Mo4GeC2As (P-6m2) by r2SCAN -> density of states within about 0.2 eV of the Fermi level 0.570 states/eV per atom
CoPt2 (I4/mmm), +1% biaxial strain in the (001) plane by r2SCAN -> density of states within about 0.2 eV of the Fermi level 0.702 states/eV per atom, mean Fermi velocity 5.205 10⁵ m/s, spin polarisation near the Fermi level -52.23 %, largest spin moment on one atom 2.202 μB
Hf$_{4}$MnRh$_{3}$ (P4/mmm, no. 123) by rev-vdW-DF2 -> density of states within about 0.2 eV of the Fermi level 0.652 states/eV per atom
Ti2Ru7 (Fmmm) by r2SCAN -> density of states within about 0.2 eV of the Fermi level 1.204 states/eV per atom
LaCrC$_{2}$ (Amm2, no. 38), at 2 GPa by rSCAN -> density of states within about 0.2 eV of the Fermi level 0.321 states/eV per atom, mean Fermi velocity 4.015 10⁵ m/s, spin polarisation near the Fermi level 21.15 %, largest spin moment on one atom 1.844 μB
CdI2-type vanadium(IV) telluride, +3% biaxial strain in the (0001) plane, other dimensions held by r2SCAN+rVV10 -> density of states within about 0.2 eV of the Fermi level 0.781 states/eV per atom, mean Fermi velocity 2.588 10⁵ m/s, spin polarisation near the Fermi level 70.55 %, largest spin moment on one atom 1.663 μB, energy relative to the unstrained cell 14.96 meV/atom, mean in-plane stress, positive in tension 2.876 GPa
Cd$_{6}$Si$_{2}$NF (Fm-3m, no. 225) by LDA -> density of states within about 0.2 eV of the Fermi level 0.402 states/eV per atom
Mn$_{3}$FePd$_{4}$ (P2/m, no. 10), -0.5% biaxial strain in the (001) plane by vdW-DF2 -> density of states within about 0.2 eV of the Fermi level 0.703 states/eV per atom, spin polarisation near the Fermi level -54.23 %, largest spin moment on one atom 3.722 μB